* NaMg2GaTe4 (I-42m): r2SCAN+rVV10 shear modulus 10 GPa, Young's modulus 27 GPa
* SrNi2Pt3 (P6/mmm): r2SCAN meta-GGA shear modulus 77 GPa, Young's modulus 197 GPa
* Pt10As3Te17 (Cm): r2SCAN meta-GGA shear modulus 29 GPa, Young's modulus 71 GPa
* orthorhombic lithium magnesium nitride: r2SCAN meta-GGA shear modulus 87 GPa, Young's modulus 203 GPa
* Dy2NCl3 (Pbcn): r2SCAN+rVV10 shear modulus 31 GPa, Young's modulus 81 GPa
* MnTiN2 (I41/amd): r2SCAN meta-GGA shear modulus 141 GPa, Young's modulus 347 GPa
* Sr4Fe4O11 (Cmmm): r2SCAN+U shear modulus 83 GPa, Young's modulus 210 GPa
* Sc2HfCO2 (P63/mmc): r2SCAN meta-GGA shear modulus 138 GPa, Young's modulus 334 GPa
* TiV9O25 (P-1): r2SCAN+U shear modulus 32 GPa, Young's modulus 72 GPa
* Gd3LuTi4O14 (R-3m): r2SCAN meta-GGA shear modulus 108 GPa, Young's modulus 275 GPa
* YNi4Ge (P-6m2): r2SCAN meta-GGA shear modulus 71 GPa, Young's modulus 186 GPa
* Cs2Ta3ReO12 (P4332): r2SCAN meta-GGA shear modulus 87 GPa, Young's modulus 211 GPa